Calculated properties

When Tl2NpI2Br4 (C2/m) is calculated with HSE06 hybrid DFT, the calculated least direct gap is 2.60 eV.

When monoclinic PdGeS3 (C2/m, No. 12) is calculated with GW (G₀W₀@r²SCAN), the calculated least direct gap is 2.56 eV, the quasiparticle weight at valence top is 0.74, the quasiparticle weight at conduction bottom is 0.76, the calculated band gap with spin-orbit coupling is 2.25 eV and the calculated least direct gap with spin-orbit coupling is 2.56 eV.

We ran HSE06 hybrid DFT on orthorhombic sodium monouranate (Cmmm, No. 65) and found that its calculated least direct gap is 4.02 eV, its calculated band gap with spin-orbit coupling is 3.65 eV and its calculated least direct gap with spin-orbit coupling is 3.65 eV.

We ran HSE06 hybrid DFT on Na2CuInF8 (P-1) and found that its calculated least direct gap is 3.15 eV and its calculated band gap with spin-orbit coupling is 3.08 eV.